DFT results

LuPd<sub>3</sub>B in Pm-3m by GGA-PBEsol => N(E) within ~0.2 eV of E<sub>F</sub> 0.584 states/eV per atom
Y<sub>3</sub>Sc<sub>3</sub>C<sub>2</sub> in C2/m, ordered, space group C2/m, 50% unlike pairs by HSE => calculated band gap 0.00 eV
langasite-type Sr<sub>3</sub>Fe<sub>3</sub>Si<sub>2</sub>SbO<sub>14</sub>, up-up-down magnetic order by r2SCANh => total magnetic moment per atom 0.22 μB/atom
Sr<sub>2</sub>RuRhO<sub>6</sub> in R-3 by HSE => total magnetic moment per atom 0.30 μB/atom
C<sub>8</sub>H<sub>6</sub>I<sub>4</sub> in P-1, at 3 GPa by LDA => average electron effective mass 2.28 m_e
U<sub>2</sub>TlSe<sub>6</sub> in Immm, (001) in-plane biaxial strain of +3.6% by HSE => calculated band gap 0.00 eV
C12H36Cl12O6S6Tc3 in P-1, at 3 GPa by r2SCAN+rVV10 => volume per atom 11.3 Å³ per atom
TaCu2Al in P4/mmm by GGA-PBEsol => bulk elastic modulus 169 GPa
ReAu3Cu in C2/c, -2% biaxial strain in the (100) plane by GGA-PBEsol => N(E) within ~0.2 eV of E<sub>F</sub> 0.828 states/eV per atom, spin polarisation in the vicinity of the Fermi level -1.61 %, maximum site-projected spin moment 0.880 Bohr magnetons, mean biaxial stress (tension positive) -7.174 GPa
SnZn<sub>4</sub>Se<sub>5</sub> in I4/mmm, at 10 GPa by HSE => N(E) within ~0.2 eV of E<sub>F</sub> 0.145 states/eV per atom
Sn<sub>2</sub>Ge<sub>5</sub>Se<sub>3</sub>Te<sub>4</sub> in Cm, (100) in-plane biaxial strain of +3% by r2SCANh (remark: doubtful) => calculated band gap 0.58 eV
Ca2Ir2In in Immm by LDA (remark: doubtful: it includes the strain energy of another functional's geometry) => formation energy per atom -0.45 eV/atom
AgSc4AlSe8 in P-42m, +2.4% uniaxial strain along [100] by SevenNet-l3i5 (machine-learned potential) => E<sub>strain</sub> 0.914 meV atom⁻¹, uniaxial normal stress (compression negative) 0.417 GPa
LaY<sub>4</sub>AlO<sub>9</sub> in Cm by TASK => average electron effective mass 1.31 m_e
LaAuCuGa<sub>2</sub> in P4/nmm by r²SCAN => unit cell dimension a 4.355 Å, c-axis lattice parameter 10.25 Å, D<sub>calc</sub> 9.206 g cm⁻³, average nearest-neighbour interatomic distance 2.649 Å, distance from copper to the closest atom in its first coordination shell 2.412 Å, maximum first-shell Cu–neighbour separation r<sub>max</sub> 2.499 Å
1T-HfSe2 in P-3m1, +4.5% uniaxial strain along [1-100], other dimensions held by B1WC => calculated band gap 1.33 eV [lab value: unstrained HfSe2 (CdI2 type, P-3m1): band gap = 1.13 eV (indirect, optical absorption)]
Mg<sub>2</sub>Cr<sub>2</sub>O<sub>7</sub> in C2/m, 120° spin-spiral state by LDA => maximum site-projected spin moment 0.888 Bohr magnetons, energy relative to the ferromagnetically initialized state -2.375 meV per Cr atom
Rb<sub>3</sub>CrH<sub>6</sub> in Fm-3m by MACE-MPA-0 (machine-learned potential) => longitudinal wave velocity of the polycrystalline aggregate 3.589 km/s, shear sound speed (polycrystalline) 2.086 km/s, Debye temperature (elastic) 263.9 K
InScB<sub>2</sub>N<sub>4</sub> in P3m1, with the lattice vectors of InAlB<sub>2</sub>N<sub>4</sub> by GW (G0W0 from r2SCAN) => calculated E<sub>g</sub> (direct) 2.636 eV, median energy of optical transitions 8.453 eV
chalcopyrite AgGaS<sub>2</sub> by r²SCAN => average electron effective mass 0.18 m_e
SrY<sub>3</sub>Mg<sub>4</sub> in P4/mmm, with the lattice vectors of SrCa<sub>3</sub>Mg<sub>4</sub> by HISS => N(E) within ~0.2 eV of E<sub>F</sub> 0.816 states/eV per atom
B2 RuAl in Pm-3m by AM05 => N(E) within ~0.2 eV of E<sub>F</sub> 0.772 states/eV per atom, average electron speed at the Fermi level 5.708 10⁵ m/s
NbFe6Ge4Si2 in P6/mmm by GGA-PBEsol (remark: doubtful) => total magnetic moment per atom 0.00 μB/atom
Ta<sub>3</sub>WTi<sub>2</sub>C<sub>6</sub> in P-3m1, uniaxial strain ε = -0.5% along [11-20] by vdW-DF3-opt1 => N(E) within ~0.4 eV of E<sub>F</sub> 0.330 states/eV per atom, E<sub>strain</sub> 0.408 meV atom⁻¹, uniaxial normal stress (compression negative) -2.503 GPa